Calculated properties

We ran DFT-r2SCAN on the neutral v_Ba defect in BaCaMgAu₂ (I4̄m2) (25-atom cell, from the pure elements) and found that its formation energy is 2.4 eV. When a neutral Ti vacancy (13-fold site) in Ti6CuGa2 (P-62m) (27-atom cell, from the pure elements) is calculated with DFT-r2SCAN, the formation energy is 2.9 eV. When a (110)-oriented surface of VNiGa (I4mm) (15.1 Å film) is calculated with DFT-PBEsol, the surface energy per unit area is 2.0 J/m². We ran DFT-r2SCAN on the Te_Cl defect in Cs₂SnCl₄Br₂ (I4/mmm) (1 in 16) and found that its substitution energy is 2.8 eV. When the Mg_Na defect in KNa₂Cu₃P₂ (R3̄m) (1 in 8) is calculated with DFT-HSE06 (remark: doubtful: it includes the strain energy of another functional's geometry), the substitution energy is 1.1 eV. When the neutral v_N defect (site 1 of 2) in Nb₈CN₃ (P3̄m1) (48-atom cell, from the pure elements) is calculated with r²SCAN+SOC, the formation energy is 3.4 eV. When a (110)-oriented surface of Sr₃Al₂Ge₄ (C2/m) (11.8 Å film) is calculated with DFT-r2SCAN (remark: doubtful: the differences between the cells may be largely numerical noise or rounding), the work function φ is 3.1 eV. When ordered In₀.₆Al₀.₄P (I4̄m2) is calculated with DFT-PBEsol (remark: doubtful: it relaxed to a cell whose proportions differ from the given one's by over 8%), the volume per atom is 23 Å³/atom.